First-principles data

Calculations on Nb2WCu2Al4 in Cm, no. 8 with DFT (PBEsol) (remark: doubtful: the cell and its end members may not have kept one structure) yield a formation energy referenced to the C2/m phases of W3Cu2Al4 and Nb3Cu2Al4 of -0.812 meV per atom.